First-principles data

## reaction SiOCH(CH2N(CH3)2)(CH3)* → dmap* + Si* on Cu(111), dmap: 1-dimethylamino-2-propoxide
harmonic transition-state theory on rev-vdW-DF2 results
remark: this method missed its lab check on barriers
log10 of the rate constant of the forward reaction in s⁻¹ at 200 °C: 0.7
log10 of the rate constant of the forward reaction in s⁻¹ at 300 °C: 2.8
log10 of the rate constant of the forward reaction in s⁻¹ at 400 °C: 4.3
log10 of the reverse rate coefficient in s⁻¹ per surface site at 300 °C, for unit coverages of the reacting species: 9.5

## reaction AlCpCl* → Al(Cp)* + Cl* on Al/Rh-terminated RhAl(110)
harmonic transition-state theory on rev-vdW-DF2 results
remark: this method missed its lab check on barriers
log10 of the rate constant of the forward reaction in s⁻¹ at 200 °C: 6.8
log10 of the rate constant of the forward reaction in s⁻¹ at 300 °C: 8.1
log10 of the rate constant of the forward reaction in s⁻¹ at 400 °C: 9.0
log10 of the reverse rate coefficient in s⁻¹ per surface site at 300 °C, for unit coverages of the reacting species: 8.7

## reaction CH3CH2OH* + F* → CH3CH2O* + HF* on the Rh(111) surface
harmonic transition-state theory on optB88-vdW//rev-vdW-DF2 results
remark: the same calculation in rev-vdW-DF2 missed its lab check on barriers; a lower minimum lies just before the saddle
200 °C forward rate constant per site at unit coverages, log10(k/s⁻¹): 12.9
300 °C forward rate constant per site at unit coverages, log10(k/s⁻¹): 13.0
400 °C forward rate constant per site at unit coverages, log10(k/s⁻¹): 13.0

## reaction Ir(CH3NC(CH2)NCH3)* → Ir* + CH3NC(CH2)NCH3* on Si-terminated IrSi(011) (axes b < a < c)
harmonic transition-state theory on r2SCAN+rVV10//rev-vdW-DF2 results
remark: the same calculation in rev-vdW-DF2 missed its lab check on barriers
log10 of the rate constant of the forward reaction in s⁻¹ at 200 °C: 0.8
log10 of the rate constant of the forward reaction in s⁻¹ at 300 °C: 3.0
log10 of the rate constant of the forward reaction in s⁻¹ at 400 °C: 4.5
log10 of the reverse rate coefficient in s⁻¹ per surface site at 300 °C, for unit coverages of the reacting species: 9.8